{"formula": "CoCd3S4", "sg": "Amm2", "xc": "PET-OMat-S (machine-learned potential)", "formation energy [eV per atom]": -0.47}
{"formula": "Ti3WO8", "sg": "C222", "xc": "revPBE", "remark": "doubtful: it includes the strain energy of another functional's geometry", "formation energy [eV per atom]": -2.55}
{"formula": "TaGaSr2O6", "sg": "P4/mcc", "xc": "SevenNet-l3i5 (machine-learned potential)", "formation energy [eV per atom]": -2.74}
{"formula": "HgCd2Zn3S6", "sg": "P1", "xc": "PET-OMat-S (machine-learned potential)", "formation energy [eV per atom]": -0.64}